Simulation summary

When gaseous RuS2 (name: ruthenium disulfide) is calculated with PBE0-D3(BJ)//ωB97X-D3(BJ) (remark: not checked against measurements; the double hybrid and the other functionals disagree; a ground state's spin is unsure), the first vertical ionization energy is 8.67 eV.

When gaseous SnCl (name: tin monochloride) is calculated with r2SCAN-D4//ωB97X-D3(BJ) (remark: not checked against measurements), the first vertical ionization energy is 7.30 eV, the adiabatic ionization energy is 7.24 eV, the vertical electron affinity is 1.32 eV, the adiabatic electron affinity is 1.45 eV and the first VDE of the corresponding monoanion is 1.53 eV.

We ran PBE0-D3(BJ)//ωB97X-D3(BJ) on gaseous Ru(allyl)Br(CO)2 (name: (allyl)bromodicarbonylruthenium) (remark: not checked against measurements) and found that its first vertical ionization energy is 8.30 eV, its adiabatic ionization energy is 8.05 eV, its vertical electron affinity is 1.44 eV, its adiabatic electron affinity is 2.02 eV and its first VDE of the corresponding monoanion is 2.53 eV.

When gaseous PH (name: phosphorus monohydride) is calculated with CCSD(T)//ωB97X-D3(BJ) (remark: not checked against measurements), the first vertical ionization energy is 10.13 eV, the adiabatic ionization energy is 10.13 eV, the vertical electron affinity is 0.96 eV, the adiabatic electron affinity is 0.97 eV and the first VDE of the corresponding monoanion is 0.96 eV.